DFT results

compound, system, theory, remark, result
amorphous InGaZnO4 with 6.9 OH groups/nm², "In atom (in C5H8InO3; bonded to 3 O, and to 2 O of the surface) of the adsorbed product of the step O-In(acac)2* + H2O → O-In(OH)(acac)* + Hacac (earlier: In(acac)3 binds at O-H and loses acac as Hacac), coverage 0.86 per nm²", r2SCAN ΔSCF on r2SCAN+rVV10 geometries, "not checked against measurements; one small patch, and a learned potential made the glass; the surface is metastable, as it has a lower form; the product may have lower forms", core-level In 3d5/2 binding-energy shift (relative to In bonded to 6 O in gaseous In(acac)3) -0.15 eV; initial-state part of the In 3d5/2 shift (relative to In bonded to 6 O in gaseous In(acac)3) 0.68 eV; final-state (screening) part of the In 3d5/2 shift (relative to In bonded to 6 O in gaseous In(acac)3) -0.83 eV
"In2O3(111) (bixbyite, clean surface)", "surface In atom (bonded to 5 O, and to O of the adsorbate; 1.3 Å below the adsorbate-free surface's top heavy atom; one of 2 alike) beside the adsorbed product of the step MoO2Cl2 → MoO2Cl* + Cl*, coverage 0.56 per nm²", HSE06 ΔSCF on r2SCAN+rVV10 geometries, "its lab check passed, but had no case like this; the product may have lower forms", EB(In 3d5/2) − EB(substrate In 3d5/2) 0.07 eV